the (010) ordered PtSe₀.₅Te₁.₅ surface (Cm, no. 8) (8.0 Å film) was studied in DFT (PBEsol), where its E_vac − EF equals 4.93 eV. Within r2SCAN+rVV10, a 2D sheet of Ta₂ZnS₄ (tantalum zinc sulfide) (P3̄m1, no. 164) (1 layer) is found to have a formation enthalpy of -1.02 eV atom⁻¹. Within PET-MAD-S 1.6 (machine-learned potential), AuCd intermetallic (P6̄m2, no. 187) (remark: doubtful: it relaxed to a cell whose proportions differ from the given one's by over 8%) is found to have a formation enthalpy of -0.12 eV atom⁻¹. In the lab, AuCd (phase not stated) shows a formation enthalpy of -9.28 kcal/mol (298.15 K). the (110) cubic VFeSb surface (8.2 Å film) was studied in DFT (PBE) (remark: doubtful), where its surface formation energy equals 1.80 J m-2. A 2D sheet of ordered Sn₀.₅Ge₀.₅Se was studied in r2SCAN+rVV10 (remark: doubtful), where its ionization energy equals 5.05 eV. Ga₄Al₄P₃N₅ (I4̄2m, no. 121) was studied in PW91 (remark: doubtful: it includes the strain energy of another functional's geometry), where its formation enthalpy equals -0.69 eV atom⁻¹. Within DFT (PBEsol), a (010) slab of MgCuAl₂ intermetallic (Cmcm, no. 63) (9.2 Å film) is found to have an E_vac − EF of 3.70 eV. Within DFT (PBEsol), Pb₉Cd₃SeS₅Te₆ (Cm, no. 8) is found to have an average volume per atom of 28.0 Å³/atom.